Simulation summary

We ran r2SCAN+rVV10 on a top Zn atom (originally bonded to 4 F and 1 O) carrying 2 OH (the surface has 2 F fewer) on fluorinated wurtzite ZnO(10-10), with 11.9 F per nm² (1.34 nm² cell) (remark: the surface is metastable, as it has a lower form) and found that its Bader net atomic charge (NAC) of Zn is 1.40 e, its net Bader charge of all ligands is -1.28 e, its displacement of the Zn atom toward the vacuum is -0.01 Å, its length of the shortest bond between Zn and a surface atom is 1.97 Å and its number of bonds anchoring the zinc atom to the surface that remain is 3.